Task: estimate the r²SCAN result for CdMnLa2As2O2 [P-4m2].
Answer: mh* (ab plane) 0.77 m0 and hole effective mass along the c axis 4.5 m0